Computed values

[r²SCAN] Ba2MgAu6Si (R-3m, No. 166): field gradient Vzz (Ba) = -2.96 ×10²¹ V/m², field gradient's asymmetry (Ba) = 0.00, quadrupole coupling size (Ba) = 16.9 MHz, highest NQR line (Ba) = 8.46 MHz, field gradient Vzz (Mg) = -2.58 ×10²¹ V/m², field gradient's asymmetry (Mg) = 0.00
[r²SCAN] AcNiSn2 (Cmcm, No. 63): field gradient Vzz (Ac) = 8.10 ×10²¹ V/m², field gradient's asymmetry (Ac) = 0.92, field gradient Vzz (Ni) = -1.42 ×10²¹ V/m², field gradient's asymmetry (Ni) = 0.36, quadrupole coupling size (Ni) = 5.56 MHz, highest NQR line (Ni) = 2.84 MHz
[r²SCAN] Mg2Pd3Cu (P4/mmm, No. 123): field gradient Vzz (Mg) = 0.13 ×10²¹ V/m², field gradient's asymmetry (Mg) = 0.00, quadrupole coupling size (Mg) = 0.615 MHz, highest NQR line (Mg) = 0.185 MHz, field gradient Vzz (Cu) = 1.20 ×10²¹ V/m², field gradient's asymmetry (Cu) = 0.00
[r2SCAN+rVV10] C10H10CuN2O6P2 (P-1, No. 2): field gradient Vzz (Cu) = -11.8 ×10²¹ V/m², field gradient's asymmetry (Cu) = 0.12, quadrupole coupling size (Cu) = 62.8 MHz, highest NQR line (Cu) = 31.5 MHz
[r2SCAN+rVV10] KBaTaS4 (P21/m, No. 11): field gradient Vzz (K) = 0.53 ×10²¹ V/m², field gradient's asymmetry (K) = 0.47, quadrupole coupling size (K) = 0.779 MHz, highest NQR line (K) = 0.404 MHz, field gradient Vzz (Ba) = -5.83 ×10²¹ V/m², field gradient's asymmetry (Ba) = 0.85
[r²SCAN] YMg2Sn2 (P4/mmm, No. 123): field gradient Vzz (Y) = 1.92 ×10²¹ V/m², field gradient's asymmetry (Y) = 0.00, field gradient Vzz (Mg) = -0.51 ×10²¹ V/m², field gradient's asymmetry (Mg) = 0.80, quadrupole coupling size (Mg) = 2.47 MHz, highest NQR line (Mg) = 0.675 MHz
[r2SCAN+rVV10] NaLiSnSe2 (C2/m): field gradient Vzz (Na) = -0.93 ×10²¹ V/m², field gradient's asymmetry (Na) = 0.70, quadrupole coupling size (Na) = 2.34 MHz, highest NQR line (Na) = 1.26 MHz, field gradient Vzz (Li) = 0.04 ×10²¹ V/m², field gradient's asymmetry (Li) = 0.29
[r²SCAN] Tb2Co2Al (Immm, No. 71): field gradient Vzz (Co) = 1.04 ×10²¹ V/m², field gradient's asymmetry (Co) = 0.93, quadrupole coupling size (Co) = 10.6 MHz, highest NQR line (Co) = 2.06 MHz, field gradient Vzz (Al) = 2.25 ×10²¹ V/m², field gradient's asymmetry (Al) = 0.80